formula & space group & case & functional & result \\
\hline
TaAsO5 & P4/nmm & -3.6% uniaxial strain along [110], other dimensions held & DSH & calculated lowest direct bandgap 7.588 eV \\
KNa2Au3SbP & R3m & - & HSE06 & calculated bandgap 0.74 eV \\